First-principles data

wurtzite CdSe, under uniaxial strain of +1% in the [0001] direction
functional: rev-vdW-DF2
strain energy: 0.502 meV per atom
tension-positive uniaxial stress: 0.545 GPa

rhombohedral InGaSb₂ [R3̄m]
functional: DFT-PBE
elastic constant C13: 48.62 GPa
elastic constant C33: 57.31 GPa
elastic constant C44: 29.07 GPa
polycrystalline Poisson's ratio ν (Hill average): 0.380
polycrystalline P-wave velocity: 3.244 km s⁻¹
polycrystalline transverse sound velocity: 1.429 km s⁻¹